{"formula": "CoI3", "sg": "R-3", "case": "sheet, 1 layer", "xc": "rVV10", "formation enthalpy [eV atom⁻¹]": -0.42}
{"formula": "MnTe2", "sg": "Cmcm, no. 63", "case": "Nb_{Mn}, 1 in 8", "xc": "optB88-vdW", "remark": "doubtful: it includes the strain energy of another functional's geometry", "ΔE_sub [eV]": -0.50}
{"formula": "pseudobrookite-type MgTi2O5", "xc": "rev-vdW-DF2", "computed maximum bandgap in the neighbourhood of the Fermi energy [eV]": 2.830, "computed energy of the lowest unoccupied state relative to the highest occupied state [eV]": 2.830, "experimental value": "band gap = 3.4 eV (pseudobrookite)"}
{"formula": "CaLa2Zn3", "sg": "P4/mmm, no. 123", "case": "Li_{Zn} (next to 4 Ca and 4 La), 1 in 12", "xc": "r2SCAN+SOC", "remark": "doubtful: it includes the strain energy of another functional's geometry", "ΔE_sub [eV]": 0.50}
{"formula": "TaMoReS6", "case": "neutral Mo-on-S antisite (next to 1 Re and 2 Ta) in a sheet, 27-atom cell", "xc": "LDA", "remark": "doubtful", "electron affinity (EA) [eV]": 4.97}
{"formula": "Zr3Ga5", "sg": "Cmcm, no. 63", "case": "Na_{Zr} (9-fold site), 1 in 12", "xc": "HSE06", "DOS near E_F (about ±0.4 eV) [states/eV per atom]": 0.324}
{"formula": "Y2Rh2Zn", "sg": "C2/c", "case": "(100) surface, 19.1 Å film", "xc": "HSE06", "DOS near E_F (about ±0.2 eV) [states/eV per atom]": 0.427}
{"formula": "In3Ga4P2As5", "sg": "Cm", "xc": "HSE06", "formation enthalpy [eV atom⁻¹]": -0.41}
{"formula": "TiZrCoSi2", "sg": "F222, no. 22", "xc": "LDA", "DOS near E_F (about ±0.4 eV) [states/eV per atom]": 0.972, "spin polarization near the Fermi level [%]": 8.79, "highest spin moment of any atom [Bohr magnetons]": 0.415}
{"formula": "ordered Mg4Ag3Al0.5Ga0.5", "sg": "I4/mmm, no. 139", "xc": "r2SCAN+rVV10", "remark": "doubtful: the cell and its end members may not have kept one structure", "mixing enthalpy with respect to P4/mmm Mg4Ag3Ga and P4/mmm Mg4Ag3Al [meV/atom]": 2.194}
{"formula": "In2Al3P3Sb2", "sg": "R3m", "case": "Ge substituting for In (next to 1 P and 3 Sb), 1 in 8", "xc": "OFR2", "remark": "doubtful: it includes the strain energy of another functional's geometry", "ΔE_sub [eV]": 0.79}
{"formula": "In3Al3P4Sb2", "sg": "P1, no. 1", "case": "neutral V_{P} (site 2 of 4), 24-atom cell", "xc": "HSE06", "computed energy of the lowest unoccupied state relative to the highest occupied state [eV]": 0.000}
{"formula": "ε-InSe", "sg": "P-6m2", "case": "Rh substituting for In (site 2 of 2), 1 in 16", "xc": "r2SCAN+D3(BJ)", "remark": "doubtful", "ΔE_sub [eV]": 2.36}
{"formula": "ordered Sn0.5Ge0.5N", "sg": "Ima2, no. 46", "case": "Al_{Sn}, 1 in 8", "xc": "HSE06", "computed maximum bandgap in the neighbourhood of the Fermi energy [eV]": 0.339, "computed energy of the lowest unoccupied state relative to the highest occupied state [eV]": 0.000}
{"formula": "MgLaSc2Pd4", "sg": "R-3m, no. 166", "case": "Ti_{Sc}, 1 in 8", "xc": "r2SCAN+SOC", "DOS near E_F (about ±0.4 eV) [states/eV per atom]": 0.634}
{"formula": "ZrTi2N", "sg": "Cmmm, no. 65", "case": "neutral Zr_{i}, 36-atom cell", "xc": "r2SCAN", "largest displacement magnitude among host-lattice atoms [Å]": 0.712}